Calculated properties

The reaction O-H* + WCl5 → O-WCl4* + HCl on amorphous HfO2 with 6.7 OH per nm² (1.19 nm² cell, gas at 10 Pa) was studied in transition-state theory on optB88-vdW//r2SCAN+rVV10 (remark: not checked against measurements; one patch of a glass that a learned potential made; other bonds change too; with estimated vibrations), where its Arrhenius activation energy for desorption of the gaseous product at 250 °C equals 0.44 eV and its log10 of the first-order rate constant for desorption of the gaseous product in s⁻¹ at 250 °C equals 12.6.
Within transition-state theory on rev-vdW-DF2//r2SCAN+rVV10, the reaction [C4H10O3P]* + Ru(chd)(CO)3 → [C4H10O3P]Ru(chd)(CO)2* + CO (Ru(chd)(CO)3 = tricarbonyl(1,3-cyclohexadiene)ruthenium) at a full inhibitor layer of butylphosphonic acid (bound by BuPO3H2 + OH* → PC4H10O3* + H2O; 3.4 per nm²), less one molecule per cell, on amorphous SiO2 with 4.1 OH per nm² (1.45 nm² cell, gas at 10 Pa) (remark: not checked against measurements; one patch of a glass that a learned potential made; the slab has a lower form; with estimated vibrations) is found to have an Arrhenius activation energy for desorption of the gaseous product at 250 °C of 0.16 eV and a log10 of the first-order rate constant for desorption of the gaseous product in s⁻¹ at 250 °C of 11.9.
Within transition-state theory on optB88-vdW//r2SCAN+rVV10, the reaction N-H* + TaCl5 → N-TaCl4* + HCl on a-Si3N4 with 4.3 NH2/nm² and 4.3 NH/nm² (cell footprint 1.16 nm², gas pressure set to 10 Pa) (remark: not checked against measurements; its edge-sharing tetrahedra may be unusually reactive; one patch of a glass that a learned potential made; the adsorbed by-product has given its proton to another atom; the slab has a lower form) is found to have an Arrhenius activation energy for desorption of the gaseous product at 250 °C of 0.70 eV and a log10 of the first-order rate constant for desorption of the gaseous product in s⁻¹ at 250 °C of 9.4.
The reaction [C6H13S]* + Ru(tmm)(CO)3 → [C6H13S]Ru(tmm)(CO)2* + CO (Ru(tmm)(CO)3 = tricarbonyl(trimethylenemethane)ruthenium) at a full inhibitor layer of hexanethiol (bound by HexSH → C6H13S* + ½ H2; 5.7 per nm²) on pristine Ru(0001) (cell footprint 1.57 nm², gas pressure set to 10 Pa) was studied in transition-state theory on optB88-vdW//r2SCAN+rVV10 (remark: not checked against measurements; a spectator ligand has slipped on or left its metal; with estimated vibrations), where its Arrhenius activation energy for desorption of the gaseous product at 250 °C equals 1.25 eV and its log10 of the first-order rate constant for desorption of the gaseous product in s⁻¹ at 250 °C equals 2.6.
The reaction [C8H17S]* + MoO2Cl2 → Cl* + [C8H17S]MoO2Cl at a full inhibitor layer of 1-octanethiol (bound by OctSH + OH* → C8H17S* + H2O; 4.5 per nm²) on amorphous Al2O3 with 7.2 OH/nm² (cell footprint 1.11 nm², gas pressure set to 10 Pa) was studied in transition-state theory on r2SCAN+rVV10 (remark: not checked against measurements; one patch of a glass that a learned potential made; the slab has a lower form; with estimated vibrations), where its Arrhenius activation energy for desorption of the gaseous product at 400 °C equals 1.05 eV, its log10 of the product desorption prefactor in s⁻¹ (400 °C) equals 19.5 and its log10 of the first-order rate constant for desorption of the gaseous product in s⁻¹ at 400 °C equals 11.6.
The reaction Ru(CO)3(tmm·H)* + H2 → RuH(CO)3(tmm·H)* + H* (with that H on an atom that held the fragment, and then RuC7H8O3 leaves to the gas) on non-crystalline TiO2 with 4.1 OH groups per square nanometre and Ru(CO)3(tmm·H) grafted onto O by reaction of Ru(tmm)(CO)3 with a surface O-H group (cell footprint 1.46 nm², gas pressure set to 10 Pa) was studied in transition-state theory on ωB97M-V//r2SCAN+rVV10 (remark: not checked against measurements; one patch of a glass that a learned potential made), where its Arrhenius activation energy for desorption of the gaseous product at 250 °C equals 0.84 eV and its log10 of the first-order rate constant for desorption of the gaseous product in s⁻¹ at 250 °C equals 10.4.